Computed values

Task: estimate the GGA-PBEsol result for tetragonal CoIn₂ in P4/mmm.
Answer: E_f -0.01 eV per atom

Q: What does PET-OMAD-S (machine-learned potential) give for tetragonal Ta₃Pb in P4/mmm?
A: The E_f is 0.21 eV per atom.

Q: What does r²SCAN give for tetragonal Sr₂Ni₂GaGe in P4mm?
A: The E_f is -0.43 eV per atom.

Task: estimate the r²SCAN result for Al3P2As in P-4m2.
Answer: E_f -0.70 eV per atom

Task: estimate the vdW-DF-C09 result for Zn5S2Se2Te in R3m.
Answer: E_f -0.62 eV per atom

Q: What does r²SCAN give for Ta2VC2 in R-3m?
A: The E_f is -0.67 eV per atom.

Task: estimate the SevenNet-0 (machine-learned potential) result for LiRuF6 in P312.
Answer: E_f -2.02 eV per atom

Task: estimate the MS2 result for tetragonal CaCuSiGe₂ in I4mm (remark: doubtful: it includes the strain energy of another functional's geometry).
Answer: E_f -0.25 eV per atom

Q: What does r²SCAN+D3(BJ) give for orthorhombic RbNa₂AgO₂ in Pnnm (remark: doubtful: it includes the strain energy of another functional's geometry)?
A: The E_f is -1.13 eV per atom.

Task: estimate the GGA-PBEsol result for rhombohedral YAlO₃ (yttrium monoaluminate) in R3̄c.
Answer: E_f -3.40 eV per atom
In the lab, YAlO3 (perovskite, Pnma) shows a formation enthalpy of -1813.4 kJ/mol, or -3.7589 eV/atom (298 K).

Task: estimate the BLYP result for orthorhombic Ga₃SbNAs₃ in Pmm2 (remark: doubtful: it includes the strain energy of another functional's geometry).
Answer: E_f 0.08 eV per atom

Q: What does WC give for rhombohedral BiRhF₆ in R3̄?
A: The E_f is -1.89 eV per atom.